Cu4SrO3 in I41/amd; r2SCAN meta-GGA; E_form -0.9 eV per atom